At the r2SCAN+D4 level, BN in P-62c, hexagonal shows a theoretical density of 2.24 g/cm^3 and an E<sub>compound</sub> − E<sub>competing</sub> phases of 5 meV atom⁻¹. Measurements on BN (phase not stated) find a density of 2.27 g/cm³ (theoretical density). According to r2SCAN+rVV10, titanium bismuth oxide (Ti<sub>2</sub>BiO) in P2<sub>1</sub>/m, monoclinic has a theoretical density of 7.93 g/cm^3, an E<sub>compound</sub> − E<sub>competing</sub> phases of 176 meV atom⁻¹, an E<sub>coh</sub> per atom of 5.20 eV per atom and an electronic DOS g(E<sub>F</sub>) of 0.60 per eV per atom. At the r2SCAN meta-GGA level, magnesium titanium osmium oxide (Mg<sub>15</sub>Ti<sub>16</sub>OsO<sub>48</sub>) in R3, rhombohedral shows a bulk modulus B<sub>0</sub> of 180 GPa. At the DD-r2SCANH with spin-orbit coupling level, niobium rhenium oxide (NbReO<sub>6</sub>) in P2<sub>1</sub>/m, monoclinic shows a lowest direct band-to-band transition energy minus band gap in DD-r2SCANH of 0.00 eV. At the r2SCAN meta-GGA level, intermetallic LaPt<sub>3</sub>Al<sub>2</sub> in P6/mmm, hexagonal shows a theoretical density of 11.87 g/cm^3, an E<sub>compound</sub> − E<sub>competing</sub> phases of 0 meV atom⁻¹, an E<sub>coh</sub> per atom of 5.88 eV per atom and an electronic DOS g(E<sub>F</sub>) of 0.31 per eV per atom. At the r2SCAN meta-GGA level, intermetallic CoNi<sub>2</sub>(010) surface in Cmcm, orthorhombic shows a work function φ of 4.80 eV. At the DFT (PBEsol) level, Ga<sub>3</sub>Ca<sub>3</sub>Ge<sub>2</sub>SbO<sub>14</sub> in P321, trigonal shows a total magnetic moment per atom of 0.00 μB/atom. At the DFT (PBEsol) level, potassium manganese oxide (KMn<sub>4</sub>O<sub>8</sub>) in I4/m, tetragonal shows a total magnetic moment per atom of 0.00 μB/atom.